DFT results

Crystal & Space group & Case & Theory & Result \\
\hline
La8As3PTe4 & R-3m & - & r2SCAN+rVV10 & unscreened plasma energy of free electrons 3.44 eV; least unscreened plasma energy over polarisations 2.92 eV; lowest plasmon 1.40 eV; width of clear window above plasmon 0.42 eV; sunlight absorbed by an opaque piece 64 %; daylight through a 10 nm film 62 % \\
K2F3 & Imma & - & DFT (r2SCAN) & energy above hull 21 meV/atom; cohesive energy 3.25 eV/atom; density 2.32 g/cm³ \\
Ba2SrAs4 & Fdd2 & - & hybrid DFT (HSE06) & theoretical band gap 1.2 eV \\
Ca3Rh2As4 & C2/m & - & DFT (r2SCAN) & interband ε2 (0.5 eV) 39; interband ε2 (0.75 eV) 34; interband ε2 (1 eV) 29; interband ε2 (1.25 eV) 23; interband ε2 (1.5 eV) 20; interband ε2 (2 eV) 14 \\
KTaCl6 & C2/c & - & r2SCAN+rVV10 & cohesive energy with spin-orbit coupling 3.92 eV/atom \\
Rb3SbO3Se & R3c & 121Sb Mössbauer spectrum & r2SCAN+rVV10 & isomer shift against InSb (Sb) 4.92 mm/s; quadrupole coupling (Sb) -3.02 mm/s; field gradient Vzz (Sb) 6.89 ×10²¹ V/m²; field gradient's asymmetry (Sb) 0.00 \\
Sr2Ta2O7 & C2/m & - & DFT (r2SCAN) & distance to the next valence band 0.11 eV \\
Fe4Rh5Cu & P4/mmm & - & DFT (r2SCAN) & elastic constant (C11) 301 GPa; elastic constant (C12) 178 GPa; elastic constant (C13) 164 GPa; elastic constant (C33) 314 GPa; elastic constant (C44) 121 GPa; elastic constant (C66) 133 GPa \\